Simulation summary

- P42/nmc tetragonal polymorph of ZrO<sub>2</sub> with 3.12% of the anion sites substituted by N and 3.12% by Cl, Zr<sub>32</sub>O<sub>60</sub>N<sub>2</sub>Cl<sub>2</sub> periodic cell, no epitaxial constraint, relaxed lattice: r2SCAN+rVV10 (remark: the tetragonal cell is distorted, and is tetragonal only on average) mean Bader charge of Zr 2.67 e, mean Bader charge of O -1.34 e, mean Bader charge of Cl -0.69 e, mean Bader charge of N -1.69 e